MACE-MPA-0+D3(BJ) (machine-learned potential) run on HAl₅O₈ (P6₃mc, #186), neutral oxygen vacancy (site 4 of 4), 28-atom supercell, elemental reference states finished: energy of formation = 8.08 eV
LAK run on SrAl₂Si₂ (P3̄m1, #164), neutral native strontium interstitial, 30-atom supercell, elemental reference states (remark: doubtful: it includes the strain energy of another functional's geometry) finished: energy of formation = 3.24 eV